DFT results

Crystal  Space group  System  Method  Remark  Result
Hf2Si (hafnium silicide)  P63/mmc, hexagonal  -  DFT (r2SCAN)  -  ab-plane electron-phonon resistivity at 300 K 48.03 uOhm cm; c-axis ρe-ph at 300 K 19.89 uOhm cm; electron-phonon interaction constant lambda 0.153; electron mean free path at 300 K 13.64 nm
ScTi2Al4  I4/mmm  -  DFT (r2SCAN)  -  ab-plane electron-phonon resistivity at 300 K 34.56 uOhm cm; c-axis ρe-ph at 300 K 21.78 uOhm cm; electron-phonon interaction constant lambda 0.348; electron mean free path at 300 K 5.245 nm
Sc4TiO4 (scandium titanium oxide)  I4/m, tetragonal  with the lattice vectors of Sc4TiN4  DFT-PBEsol  -  ab-plane electron-phonon resistivity at 300 K 58.53 uOhm cm; c-axis ρe-ph at 300 K 133.2 uOhm cm; electron-phonon interaction constant lambda 0.721; electron mean free path at 300 K 2.115 nm
V2PdCu  P4/mmm  -  DFT (r2SCAN)  -  ab-plane electron-phonon resistivity at 300 K 25.89 uOhm cm; c-axis ρe-ph at 300 K 33.43 uOhm cm; electron-phonon interaction constant lambda 0.582; electron mean free path at 300 K 3.502 nm
RuPdNi2Si8  P4/mmm  -  DFT (r2SCAN)  -  ab-plane electron-phonon resistivity at 300 K 15.33 uOhm cm; c-axis ρe-ph at 300 K 20.96 uOhm cm; electron-phonon interaction constant lambda 0.316; electron mean free path at 300 K 12.98 nm
intermetallic Ti3TaSn2  P-3m1, trigonal  -  DFT (r2SCAN)  -  ab-plane electron-phonon resistivity at 300 K 96.85 uOhm cm; c-axis ρe-ph at 300 K 51.50 uOhm cm; electron-phonon interaction constant lambda 0.421; electron mean free path at 300 K 3.055 nm
intermetallic SrMgZnGa2  I-4m2, tetragonal  -  DFT (r2SCAN)  -  ab-plane electron-phonon resistivity at 300 K 16.66 uOhm cm; c-axis ρe-ph at 300 K 10.33 uOhm cm; electron-phonon interaction constant lambda 0.368; electron mean free path at 300 K 10.55 nm
intermetallic Cu6InSn  P-6m2, hexagonal  -  DFT (r2SCAN)  -  ab-plane electron-phonon resistivity at 300 K 7.545 uOhm cm; c-axis ρe-ph at 300 K 6.129 uOhm cm; electron-phonon interaction constant lambda 0.338; electron mean free path at 300 K 13.32 nm
Zr2Ge (zirconium germanide)  I4/mcm, tetragonal  -  DFT-PBEsol  doubtful: two programs disagree under PBEsol  ab-plane electron-phonon resistivity at 300 K 31.23 uOhm cm; c-axis ρe-ph at 300 K 11.80 uOhm cm; electron-phonon interaction constant lambda 0.221
ScZrIn  I4mm  -  DFT (r2SCAN)  -  ab-plane electron-phonon resistivity at 300 K 25.11 uOhm cm; c-axis ρe-ph at 300 K 92.55 uOhm cm; electron-phonon interaction constant lambda 0.357; electron mean free path at 300 K 5.385 nm
intermetallic MgGa3  I4/mmm, tetragonal  -  DFT (r2SCAN)  -  ab-plane electron-phonon resistivity at 300 K 12.45 uOhm cm; c-axis ρe-ph at 300 K 13.11 uOhm cm; electron-phonon interaction constant lambda 1.120; electron mean free path at 300 K 6.210 nm
intermetallic MgAl5  P-62m, hexagonal  with the lattice vectors of MgGa5  DFT-PBEsol  doubtful  ab-plane electron-phonon resistivity at 300 K 6.483 uOhm cm; c-axis ρe-ph at 300 K 5.678 uOhm cm
intermetallic NiCu5  P-6m2, hexagonal  -  DFT-PBEsol  -  ab-plane electron-phonon resistivity at 300 K 2.529 uOhm cm; c-axis ρe-ph at 300 K 3.879 uOhm cm; electron-phonon interaction constant lambda 0.125; electron mean free path at 300 K 28.41 nm
Hf3BC3  P4/mmm  -  DFT-PBEsol  -  ab-plane electron-phonon resistivity at 300 K 23.17 uOhm cm; c-axis ρe-ph at 300 K 39.52 uOhm cm; electron-phonon interaction constant lambda 0.557; electron mean free path at 300 K 9.753 nm
ScNiC2 (scandium nickel carbide)  P4/nmm, tetragonal  -  DFT (r2SCAN)  -  ab-plane electron-phonon resistivity at 300 K 32.84 uOhm cm; c-axis ρe-ph at 300 K 31.43 uOhm cm; electron-phonon interaction constant lambda 0.493; electron mean free path at 300 K 4.935 nm
IrPtCu2  P4mm  -  DFT (r2SCAN)  -  ab-plane electron-phonon resistivity at 300 K 15.38 uOhm cm; c-axis ρe-ph at 300 K 23.43 uOhm cm; electron-phonon interaction constant lambda 0.434; electron mean free path at 300 K 5.621 nm